## O4TaTi(100) [No. 119], 7.9 Å thick layer
DFT-PBEsol results
magnetization M: 0.1 μ_B/atom

## CoRu, thin (001)-oriented layer, ~12 Å thick
optB88-vdW results
magnetization M: 0.4 μ_B/atom